crystal	symmetry	system	theory	remark	formation energy per atom [eV atom⁻¹]
tetragonal Ga3AgCa	I4mm	-	PET-OMat-S (machine-learned potential)	-	-0.34
orthorhombic NbAlF8	Amm2	-	r²SCAN+D3(BJ)	-	-3.42
rhombohedral InB6As7	R3	-	SOGGA	-	0.10
SrPtIn	Pnma	-	HSE06	doubtful: it includes the strain energy of another functional's geometry	-0.86
NbOI2	C2/m	-	r²SCAN+D3(BJ)	-	-1.65
tetragonal HgCu2SiS4	I-42m	-	HSE06	-	-0.51
Al3S4	P-43m	-	MACE-MPA-0 (machine-learned potential)	-	-0.91
rhombohedral Ba4Se3	R-3m	-	optPBE-vdW	-	-1.81
trigonal SnAl2SrBa2Se9	P-3m1	-	MACE-MPA-0 (machine-learned potential)	-	-0.97
cubic Na3SF	Pm-3m	-	RPA@r²SCAN	-	-1.95
tetragonal AlGaMn	P4_2/mmc	-	LAK	doubtful: it includes the strain energy of another functional's geometry	-0.04
trigonal TiLiNa2Cl6	P-3m1	-	SevenNet-0 (machine-learned potential)	-	-1.73
triclinic C6H5FN2	P-1	-	HSE06+D3(BJ)	-	-0.16
cubic Pt6Ti2B	Fm-3m	-	AM05	doubtful: it includes the strain energy of another functional's geometry	-0.58
orthorhombic NiFeB2	Imma	-	LDA	doubtful: it includes the strain energy of another functional's geometry	-0.40
LaPt2Al2	P4/nmm	-	MS0	doubtful: it includes the strain energy of another functional's geometry	-1.19
ZrRuFeSn	F-43m	-	r2SCAN	-	-0.33
monoclinic Au2GeO3	P2_1/m	-	GAM	doubtful: it includes the strain energy of another functional's geometry	-0.53
monoclinic BiLaKCsS4	P2/m	-	PBEsol	-	-1.36
monoclinic MoSr3Se6	C2/m	-	PBEsol	-	-1.12
tetragonal Al3VTi4	I4/mmm	-	PBEsol	-	-0.32
orthorhombic Cd3Mg2Se4Te	Imm2	-	MACE-MPA-0 (machine-learned potential)	-	-0.82
orthorhombic Ni5Fe2Pt	Cmmm	-	LDA	doubtful: it includes the strain energy of another functional's geometry	-0.06
rhombohedral Al3SbO7	R3m	-	PBEsol	-	-2.39
Zr4SiN5	R-3m	-	r2SCAN	-	-1.46
tetragonal FeRhSr2Si2	P-4m2	-	SevenNet-l3i5 (machine-learned potential)	-	-0.58
cubic AuSbAs	P2_13	-	PET-OMAD-S (machine-learned potential)	-	-0.05
tetragonal Mn4CrNb5	P4/mmm	-	PBEsol	-	-0.12
MnPd8	I4/mmm	spins ferromagnetic	HSE06	doubtful	-0.30
tetragonal ordered Ta0.75Nb0.25Ru	I4/mmm	-	revTPSS	doubtful: it includes the strain energy of another functional's geometry	-0.27
cubic VK2Br6	Fm-3m	spins ferromagnetic	mBEEF	doubtful: it includes the strain energy of another functional's geometry	-1.45
Na2Au2SeS5	C2	-	LDA	doubtful: it includes the strain energy of another functional's geometry	-0.34